First-principles data

1. LaSc2Cu9 [R-3m, no. 166], (0001) surface: the study of adsorption in HSE06 (starting from r²SCAN's structures) COOH adsorption energy (HSE06) -1.67 eV, HCOO adsorption energy (HSE06) -2.64 eV, HSE06 adsorption energy difference (COOH minus HCOO) 0.969 eV